DFT results

a-InGaZnO4 (cooling rate 270 K/ps), Zn atom (neighbours O at 1.93, 2.01 and 2.02 Å; H at 1.65 Å; nearest metal Zn at 2.98 Å; 1.65 Å from the defect) at an O vacancy holding one H (charge +1; as H on metal; the missing O was bonded to 1 In and 2 Zn; nearest metals Zn at 1.8 Å, In at 2.2 Å, Zn at 2.3 Å, In at 2.8 Å and Ga at 3.1 Å)
functional: LAK ΔSCF on r²SCAN geometries
remark: not checked against measurements; a learned potential made the glass; includes a lasting rearrangement of the glass; without the cell's charged background, about 0.2 eV higher per unit of positive charge
Zn 2p core-level shift (CLS) from the mean Zn binding energy in the pristine film: 0.29 eV